Simulation summary

Ba2SH2 (P-3m1, no. 164), point defect Sb_S, substitution level 1/6; SCAN; theoretical width of the largest electronic gap close to E_F: 0.944 eV; theoretical energy separation between the highest filled and lowest empty states: 0.233 eV
wollastonite-type calcium metagermanate, point defect Cu_Ge (site 2 of 3), substitution level 1/6; PBEsol; substitution energy: 6.28 eV
MnCoCuNi (Pmmm, no. 47); PET-OMat-S (machine-learned potential); volume: 11.6 Å^3/atom
MgSc4AgZn2 (R-3m, no. 166), point defect Hg_Ag, dopant: Hg, 25%; optB88-vdW; mean density of states in a window of roughly ±0.4 eV centred on E_F: 0.972 states/eV per atom